prereaction complex for the ligand exchange RhCl3(g) + SiH(CH3)3(g) → RhHCl2(g) + SiCl(CH3)3(g), singlet state; ωB97X-D3(BJ) (remark: a ground state's spin is unsure); entropy difference ΔS vs. free reactants (298 K, 1 bar) -172.4 J/(mol K)
β-Si3N4(0001) functionalized with NH2 at 6.0/nm² and NH at 6.0/nm², band of the bend of NH bonded to Hf and N (mixed with the twist of NH2 bonded to Hf and N; one mode per cell) at the reacting site after the step N-HfCl3* + N2H4 → N-HfCl2(NHNH2)* + HCl (earlier: HfCl4 binds at N-H and loses Cl as HCl), cell area 1.5 nm²; DFT (PBEsol) (remark: not checked against measurements; the product may have lower forms); IR intensity per cell with the field normal to the surface 2.0 km/mol
amorphous indium-gallium oxide (1:2 In:Ga), O atom (bonded to 1 In and 2 Ga; 3.28 Å from the defect) at interstitial H (charge +1; as a hydroxyl; nearest metals Ga at 2.5 Å, In at 2.6 Å, Ga at 2.7 Å, Ga at 2.8 Å and In at 3.2 Å); DFT (r2SCAN) (remark: such values missed their lab check; a learned potential made the glass); ¹⁷O NMR quadrupolar coupling parameter C_Q 5.31 MHz; EFG asymmetry parameter η 0.05
beta-Ga2O3 (space group C2/m), point defect W(Ga), charge +1, spin 1, on the Ga site with 6 O at a mean 2.00 Å, about C1 symmetry, nucleus: Ga with 6 O at 1.91 to 2.13 Å, 3.13 Å from the atom with the most spin; DD-PBE0 on HSE06 geometries (remark: the isotropic part lacks core polarization); A_iso(⁶⁹Ga) 95.8 MHz; dipolar hyperfine coupling T(⁶⁹Ga) (A∥ = A_iso + 2T) 1.49 MHz
dissociation of adsorbed IrCl3 into adsorbed IrCl2 and Cl on Si-precovered Ir(111) (7.8 Si atoms per nm²), surface cell area 1.03 nm²; harmonic transition-state theory on RPBE//rev-vdW-DF2 (remark: the surface itself rearranges; may be too fast, as any rise to the separated fragments isn't counted); base-10 logarithm of the reactive sticking coefficient at 300 °C 0.0
In-Ga-Zn oxide (amorphous, 2:1:3 metal atomic ratio), O atom (bonded to 1 Ga and 3 Zn; 2.52 Å from the defect) at interstitial H (charge -1; as H on metal; nearest metals Zn at 1.7 Å, In at 1.8 Å, Zn at 2.7 Å, Zn at 2.8 Å and Zn at 3.0 Å); DFT (r2SCAN) (remark: not checked against measurements; a learned potential made the glass; usually not the lowest form at this charge; includes a lasting rearrangement of the glass; without the cell's charged background, about 0.2 eV higher per unit of positive charge; with the core hole its sign may differ); O 1s binding energy shift in the initial-state approximation, relative to the O mean in the pristine film -0.24 eV; initial-state O 1s core-level binding energy shift relative to the same atom in the defect-free structure -0.12 eV
zinc-blende GaP (space group F-43m), N on P's site next to Si on Ga's site, charge -1, Cs symmetry; HSE06 at r2SCAN's lattice; N-Si bond distance at the defect in the 64-site cell with one k-point 1.725 Å
zinc-blende InP (space group F-43m), interstitial Au diffusion, path: the lowest for long-range travel, charge +1; hybrid DFT (HSE06) (remark: a rival form or path lies close; the same calculation in r2SCAN missed its lab check); activation volume for migration (positive when the barrier increases with pressure) -2.4 Å3; lowest slope of migration energy vs. tensile biaxial strain in the (001) plane among hop orientations 5 meV/%; strain derivative of the migration barrier for biaxial strain in the (001) plane (tensile positive), maximum over orientations 12 meV/%; min. dE_m/dε over orientations (uniaxial stress ∥ [110], tensile ε > 0) -17 meV/%; upper limit over orientations of the slope of hopping barrier versus tensile strain, uniaxial loading along [110] 22 meV/%
fluorinated α-Al2O3(0001), with 10.2 F per nm², reaction Al(N2H4)2* + 3 F* → Al vacancy + AlF3(N2H4)2(g) at a top Al atom (originally bonded to 3 F and 3 O), in a rebuilt form of the surface, 1.37 nm² cell; HSE06-D3(BJ)//r2SCAN+rVV10 (remark: not checked against measurements; a state may be metastable; the surface has many rebuilt forms, and lower ones may exist); energy required for desorption of the etch product 5.90 eV
a free-standing (001) film of 6 cation layers cut from monoclinic (P21/c) Hf0.5Zr0.5O2, Hf and Zr in alternate planes, 2×1 cell, bare, doped with 1 La for Hf and 1 F for O per 53 Å² cell, dopants in the second cation layer at the face with the lower vacuum level before doping; r2SCAN on r2SCAN+rVV10 geometries (remark: the same calculation in r2SCAN+rVV10 missed its lab check); E_seg vs. slab center (negative favors segregation) -0.292 eV per La
m-ZrO2, point defect Ni(Zr), charge +2, spin 1, about C1 symmetry, nucleus: O with 1 Ni at 1.92 Å and 2 Zr at 2.38 to 2.55 Å, with the most spin; DD-PBE0 on HSE06 geometries (remark: a lower, rearranged state exists); ¹⁷O isotropic hyperfine coupling constant -29.0 MHz; uniaxial hyperfine constant b of the oxygen-17 nucleus (A∥ = a + 2b) -63.4 MHz; nuclear quadrupole coupling constant of ¹⁷O -12.5 MHz; N↑ − N↓ in the atom's Voronoi cell 0.946 electrons
HfZrO4 (space group Pc), (La(Hf) + Ta(Hf)) complex, chemically ordered alloy, most stable configuration at every charge state; DFT (r2SCAN) (remark: the spin is unsure; not checked against measurements); lowest of the three principal elastic dipole components, charge -2, Fermi level pinned to the VBM (positive = lattice dilation) 11.9 eV; intermediate principal double-force moment of the defect (elastic dipole, positive = expansive), charge -2, Fermi level at the top of the valence band 15.8 eV; highest elastic dipole principal value for the defect with charge -2, Fermi level at the top of the valence band (expansion positive) 29.4 eV
rhombohedral BaTiO3 (space group R3m), point defect Fe(Ti); hybrid DFT (HSE06) (remark: this method missed its lab check on levels); full width at half maximum of the emission band at 300 K for hole capture at charge -2 0.68 eV
Ge(110) surface with all other surface sites capped by H, reaction AlCl3(g) → AlCl2* + Cl* (dissociative adsorption) at two bonded surface atoms (bare Ge and bare Ge), 1.36 nm² surface cell; HSE06-D3(BJ)//r2SCAN+rVV10 (remark: not checked against measurements); adsorption energy before reaction (negative if bound) -1.79 eV; overall reaction energy, from the separated reactants to the product -1.59 eV
Si diffusion along the Σ3 (110) twist grain boundary in bcc Mo; RPBE (remark: the same calculation in r2SCAN missed its lab check); energy of substitutional Si above the most favourable Si configuration there 0.00 eV; excess energy of the Si_Mo–V_Mo defect complex over the most favorable Si state there 2.16 eV; energy penalty for Si as an interstitial or interstitialcy relative to its most stable state there 3.40 eV
ZrCl4 on fluorinated anatase-phase TiO2(001) carrying 4.7 singly bonded terminal F per nm², coverage 0.78 × 10¹⁴ cm⁻², molecular state; r2SCAN+rVV10 (remark: the real surface's reconstruction is left out); energy cost of deforming the surface to its adsorbed geometry 3.75 eV; molecular deformation energy on adsorption 4.67 eV; interaction energy of adsorbate and substrate frozen in their adsorbed geometries -10.61 eV; nonlocal correlation contribution to the adsorption energy (dispersion) -0.86 eV; ΔE_ZPE on adsorption 0.06 eV; highest-frequency harmonic mode of the adsorbate 357 1/cm